Simulation summary

Crystal, Case, Method, Remark, Total EI cross section (100 eV) [Å²], Total EI cross section (200 eV) [Å²], Total EI cross section (500 eV) [Å²], Total EI cross section (1000 eV) [Å²]
gaseous In(NCO)3, name: tris(isocyanato)indium, binary-encounter-Bethe (BEB) theory on Hartree-Fock orbitals with an ωB97M-V threshold, not checked against measurements, 14.9, 13.0, 8.28, 5.20
gaseous RhClBr, name: bromochlororhodium, binary-encounter-Bethe (BEB) theory on Hartree-Fock orbitals with an ωB97M-V threshold, not checked against measurements; Hartree-Fock's electronic state may differ from DFT's, 11.2, 8.81, 5.17, 3.13
gaseous SiF3(dmae), name: (2-dimethylaminoethoxy)trifluorosilane, binary-encounter-Bethe (BEB) theory on Hartree-Fock orbitals with an ωB97M-V threshold, not checked against measurements, 17.3, 14.9, 9.31, 5.79
gaseous CH2Cl2, name: dichloromethane, binary-encounter-Bethe (BEB) theory on Hartree-Fock orbitals with an ωB97M-V threshold, not checked against measurements, 8.58, 6.68, 3.85, 2.31